First-principles data

## Co5 Ga7 Sc1 (Imm2)
r²SCAN results
elastic constant C11: 247 GPa
elastic constant C12: 94.7 GPa
elastic constant C13: 75.0 GPa
elastic constant C22: 228 GPa
elastic constant C23: 71.4 GPa
elastic constant C33: 259 GPa

## B4 Nb2 V1 (Immm)
r²SCAN results
elastic constant C11: 591 GPa
elastic constant C12: 145 GPa
elastic constant C13: 127 GPa
elastic constant C22: 478 GPa
elastic constant C23: 166 GPa
elastic constant C33: 561 GPa